Computed values

BiCs2In7 [P-4m2, #115] by DFT (r2SCAN) → 6s orbital population per Bi atom (occupied states) 1.7, EF-referenced center of mass of the occupied Bi 6s partial DOS -10.86 eV, 6p orbital population per Bi atom (occupied states) 3.2, EF-referenced center of mass of the occupied Bi 6p partial DOS -2.58 eV
GePd3Pt4 [I4/mmm, #139] by DFT (r2SCAN) → mean atoms-in-molecules (AIM) charge on Pd 0.08 e, mean atoms-in-molecules (AIM) charge on Pt -0.26 e, mean atoms-in-molecules (AIM) charge on Ge 0.78 e
Ag3CaIn2 [Cmcm, #63] by DFT (r2SCAN) → ρλ product along the least favorable axis 18.9 ×10⁻¹⁶ Ω m²
Li4Ni3O16Sn2Ti3 [P1, #1], 119Sn Mössbauer parameters by DFT (r2SCAN) → ⟨δ⟩ relative to CaSnO3 or SnO2 0.20 mm/s
MoNb5Ru2 [I4/mmm, #139] by DFT (r2SCAN) → mean atoms-in-molecules (AIM) charge on Nb 0.66 e, mean atoms-in-molecules (AIM) charge on Mo -0.53 e, mean atoms-in-molecules (AIM) charge on Ru -1.37 e
B2CaMgO5 [P2_1/c, #14] by DFT (r2SCAN) → elastic stiffness constant C46 0.3 GPa
CuPS4Sr [I-4, #82] by r2SCAN+rVV10 → elastic stiffness constant C11 64.5 GPa, elastic stiffness constant C12 26.9 GPa, elastic stiffness constant C13 29.6 GPa, elastic stiffness constant C33 34.0 GPa, elastic stiffness constant C44 16.0 GPa, elastic stiffness constant C66 10.9 GPa
AgAlBaMg [R3m, #160] by DFT (r2SCAN) → reflection dip wavelength λ_dip 480 nm, reflectance at the dip 38 %
Ca3Pt2Zn9 [Immm, #71] by DFT (r2SCAN) → 5d orbital population per Pt atom (occupied states) 9.4, EF-referenced center of mass of the occupied Pt 5d partial DOS -3.25 eV, 3d orbital population per Zn atom (occupied states) 10, EF-referenced center of mass of the occupied Zn 3d partial DOS -7.49 eV
Au4Ba2GeSi3 [P-4m2, #115] by DFT (r2SCAN) → zz component of the Ba electric-field-gradient tensor in its principal axis system 3.33 ×10²¹ V/m², electric field gradient asymmetry η at the barium nucleus 0.19, magnitude of the Ba quadrupole coupling constant 19.0 MHz, highest pure quadrupole resonance frequency of barium 9.55 MHz, zz component of the Ge electric-field-gradient tensor in its principal axis system -10.3 ×10²¹ V/m², electric field gradient asymmetry η at the germanium nucleus 0.00
HfNTi [P3m1, #156] by DFT (r2SCAN) → unscreened Drude plasma energy 3.86 eV, minimum unscreened plasma energy over polarizations 3.80 eV, first (lowest) plasmon energy 15.45 eV, solar absorptance αs (opaque) 50 %, VLT (10 nm film) 29 %, width of the hyperbolic frequency range 0.00 eV
GaHgInSe4 [I-4, #82] by hybrid DFT (HSE06) → theoretical E_gap 1.68 eV
HgMgSe2 [P2_1/m, #11] by r2SCAN+rVV10 → theoretical Eg^dir (with SOC) 0.96 eV
PS2ScSe2 [P-1, #2] by r2SCAN + SOC → spin-orbit-induced spin splitting in the valence band 0.00 meV, valence-band spin-splitting constant 0.00 eV Å, magnitude of the conduction-band spin splitting 0.00 meV, conduction-band spin-splitting constant α 0.00 eV Å
Au5Ba2Si2 [P4/mmm, #123] by DFT (r2SCAN) → DOS at the Fermi level (SOC included) 0.32 per eV per atom
AgAu2Sn8 [C2/m, #12] by DFT (r2SCAN) → intraband plasma frequency 5.78 eV, rms Fermi velocity ⟨v_F²⟩^(1/2) 8.81 ×10⁵ m/s, interconnect figure of merit ρλ 13.9 ×10⁻¹⁶ Ω m², minimum plasma frequency 5.01 eV, largest principal plasma frequency 6.39 eV, ρλ product along the best axis 11.9 ×10⁻¹⁶ Ω m²
CaCs2F6Mn [Fm-3m, #225] by r2SCAN+U → 5p orbital population per Cs atom (occupied states) 5.9, cesium 5p band centre (filled states only, valence band top at zero) -6.82 eV, 3d orbital population per Mn atom (occupied states) 5.1, manganese 3d band centre (filled states only, valence band top at zero) -1.59 eV, 2p orbital population per F atom (occupied states) 5.8, fluorine 2p band centre (filled states only, valence band top at zero) -3.49 eV
LiNbO6Te [R3, #146] by r2SCAN + SOC → spin-orbit-induced spin splitting in the valence band 3 meV, magnitude of the conduction-band spin splitting 1 meV
AgCl6K5 [C2/m, #12] by r2SCAN+rVV10 → conduction-band effective mass 0.50 m_0
PbGa2NpCl8 [P2/m] by r2SCAN+rVV10 shifted to the HSE06 gap → theoretical blueshift of the absorption onset from the bandgap 0.01 eV, photon energy hν at the 10 per micron onset of direct absorption 4.59 eV, 589 nm absorption coefficient due to k-conserving transitions 3.8 per μm, ideal solar cell efficiency η (thickness L = 0.5 μm, direct absorption) 20.3 %
Bi2FeO6Ti [P1, #1] by r2SCAN+U → elastic stiffness constant C11 196 GPa, elastic stiffness constant C12 117 GPa, elastic stiffness constant C13 53.2 GPa, elastic stiffness constant C22 167 GPa, elastic stiffness constant C23 45.3 GPa, elastic stiffness constant C33 116 GPa
Ag2SSe3Tl2 [C2, #5] by r2SCAN+rVV10 → mean atoms-in-molecules (AIM) charge on Tl 0.78 e, mean atoms-in-molecules (AIM) charge on Ag 0.35 e, mean atoms-in-molecules (AIM) charge on Se -0.52 e, mean atoms-in-molecules (AIM) charge on S -0.70 e
clinopyroxene GeMnO3 by r2SCAN+U → hole effective mass along [010] 2.4 m_0, hole effective mass at 37° from the normal to the bc plane 3.1 m_0, hole effective mass at 37° from the c axis 8.0 m_0
O9P3Te [Cc, #9] by DFT (r2SCAN) → zz component of the Te electric-field-gradient tensor in its principal axis system -105 ×10²¹ V/m², electric field gradient asymmetry η at the tellurium nucleus 0.05
In5IrSr [P4/mmm, #123] by DFT (r2SCAN) → shear modulus 37.5 GPa, Young's modulus 93.9 GPa, Poisson's ratio (μ) 0.25, mass density 8.28 g/cm³, bulk modulus (K) 62.6 GPa, universal anisotropy factor AU 0.08
N5TaY4 [I4, #79] by DFT (r2SCAN) → L* 43, colour parameter a* 41, b* 2, colour coordinate C* (CIELAB) 41
Sc2Ir2Ga [Immm] by DFT (r2SCAN) → ρλ product along the least favorable axis 26.3 ×10⁻¹⁶ Ω m²
Pd2Pt2In [C2/c] by DFT (r2SCAN) → cell volume per atom 15.9 Å3/atom
Mo2Ta5 [C2/m, #12] by DFT (r2SCAN) → ρλ product along the least favorable axis 13.6 ×10⁻¹⁶ Ω m²
B3C4Sc4 [Cmmm, #65] by DFT (r2SCAN) → intraband plasma frequency 3.49 eV, rms Fermi velocity ⟨v_F²⟩^(1/2) 4.44 ×10⁵ m/s, interconnect figure of merit ρλ 20.7 ×10⁻¹⁶ Ω m², minimum plasma frequency 2.45 eV, largest principal plasma frequency 4.02 eV, ρλ product along the best axis 15.8 ×10⁻¹⁶ Ω m²
Al2MgRh4Zn [P4/mmm, #123] by DFT (r2SCAN) → mean atoms-in-molecules (AIM) charge on Mg 1.61 e, mean atoms-in-molecules (AIM) charge on Rh -1.49 e, mean atoms-in-molecules (AIM) charge on Zn 0.46 e, mean atoms-in-molecules (AIM) charge on Al 1.94 e
hollandite Cr4KO8 by r2SCAN+U → Fermi-level density of states 0.22 per eV per atom